[HSE06] Y4Sb3O12(AsO4) in C2: theoretical band gap = 4.6 eV
[r2SCAN] orthorhombic LaNiGa2 in No. 65: shear modulus = 49 GPa, Young's modulus = 124 GPa